Calculated properties

Calculations on Ag2MgGeTe4 (I-4) with r²SCAN yield a hole conductivity effective mass (directional harmonic mean) of 0.222 m₀, a modulus of rigidity (Hill average) of 13.87 GPa, a Hill-averaged Young's modulus of 37.47 GPa, an elastic stiffness coefficient c11 of 53.56 GPa and an elastic stiffness coefficient c12 of 35.12 GPa.

With PBEsol, we obtain for NaBC (P-6m2) a hole conductivity effective mass (directional harmonic mean) of 0.360 m₀, a modulus of rigidity (Hill average) of 111.0 GPa, a Hill-averaged Young's modulus of 263.3 GPa, an elastic stiffness coefficient c11 of 496.8 GPa and an elastic stiffness coefficient c12 of 74.94 GPa.

With LDA, we obtain for Au3SiF7 (Cm) (remark: doubtful) a hole conductivity effective mass (directional harmonic mean) of 1.793 m₀.

Calculations on BeMgSn2P4 (I-42m) with LDA yield a hole conductivity effective mass (directional harmonic mean) of 0.198 m₀.

Calculations on MgAg2SnS4 (I-42m) with vdW-DF2 (remark: doubtful: the gap is so narrow that the bands may be inverted) yield a hole conductivity effective mass (directional harmonic mean) of 0.210 m₀.

With r²SCAN, we obtain for CsRbHOI (Cm) (remark: doubtful) a hole conductivity effective mass (directional harmonic mean) of 2.911 m₀.

With PBEsol, we obtain for SnSi2P3 (P1) (remark: doubtful: the gap is so narrow that the bands may be inverted) a hole conductivity effective mass (directional harmonic mean) of 0.349 m₀.

Calculations on In2GaAl3Sb6 (P31m) with PBEsol yield a hole conductivity effective mass (directional harmonic mean) of 0.095 m₀, a modulus of rigidity (Hill average) of 25.74 GPa, a Hill-averaged Young's modulus of 65.82 GPa, an elastic stiffness coefficient c11 of 87.69 GPa and an elastic stiffness coefficient c12 of 34.65 GPa.

With PBEsol, we obtain for SrYAgS3 (Cmcm) a hole conductivity effective mass (directional harmonic mean) of 0.519 m₀.

Calculations on Sc3BiSe4Te2 (Cm) with optB88-vdW yield a hole conductivity effective mass (directional harmonic mean) of 0.586 m₀.

With mBJ, we obtain for Li4BaAs2 (R-3m) a hole conductivity effective mass (directional harmonic mean) of 0.502 m₀.

Calculations on SrSn3Te3Se (Amm2) with r²SCAN yield a hole conductivity effective mass (directional harmonic mean) of 0.065 m₀.

With r²SCAN, we obtain for ordered Ga0.5Al0.5P0.75Sb0.25 (Cm) a hole conductivity effective mass (directional harmonic mean) of 0.250 m₀ and an ω_max(Γ) of the simulation cell of 446.7 cm-1.

Calculations on Be3Zn3TeSe5 (Cm) with r²SCAN yield a hole conductivity effective mass (directional harmonic mean) of 0.347 m₀, an ω_max(Γ) of the simulation cell of 496.0 cm-1 and a mixing energy relative to BeZnTe2 and BeZnSe2 in the R3m structure of 32.07 meV/atom.

With r²SCAN+SOC, we obtain for MgCaTe2 (P4/mmm) a hole conductivity effective mass (directional harmonic mean) of 0.264 m₀.

With PBEsol, we obtain for Na2KPO4 (I-42m) (remark: doubtful) a hole conductivity effective mass (directional harmonic mean) of 4.288 m₀.

Calculations on Al3P2As (I-4m2) with MN15-L yield a hole conductivity effective mass (directional harmonic mean) of 0.376 m₀.

With r²SCAN, we obtain for CsAgO2 (C2/c) (remark: doubtful) a hole conductivity effective mass (directional harmonic mean) of 2.858 m₀.

With TASK, we obtain for Al3Tl2P3S3 (Pm) (remark: doubtful) a hole conductivity effective mass (directional harmonic mean) of 1.632 m₀.

With r²SCAN, we obtain for MgZnPtO4 (Imma) a hole conductivity effective mass (directional harmonic mean) of 1.713 m₀.

With PBEsol, we obtain for Sn4S7O (P1) a hole conductivity effective mass (directional harmonic mean) of 0.816 m₀, a modulus of rigidity (Hill average) of 8.65 GPa, a Hill-averaged Young's modulus of 21.19 GPa, a Poisson's ratio (Voigt–Reuss–Hill average) of 0.224 and a polycrystalline longitudinal elastic wave velocity v_l of 2.541 km s⁻¹.

Calculations on Ag2HgSiS2Se2 (Fmm2) with TASK (remark: doubtful) yield a hole conductivity effective mass (directional harmonic mean) of 0.748 m₀.

Calculations on Cd2HgSe2S (Cm) with EV93 yield a hole conductivity effective mass (directional harmonic mean) of 0.263 m₀.

With r²SCAN, we obtain for Li2CdSnSeSTe2 (Cm) (remark: doubtful) a hole conductivity effective mass (directional harmonic mean) of 0.726 m₀.